- GeTi3O8 (space group R3m), +3.6% biaxial strain in the (0001) plane: r2SCAN calculated band gap 3.88 eV
- AgLaNb2O7 (space group I-4m2), at 7.5 GPa: B3LYP calculated band gap 2.16 eV
- orthorhombic TaNbO5 (space group Pmc2_1): HSE06@PBE calculated band gap 4.59 eV
- rutile HfO2 (space group P4_2/mnm): r2SCAN calculated band gap 4.53 eV; vs experimental value: HfO2 (phase not stated): band gap = 5.5 eV (approximate)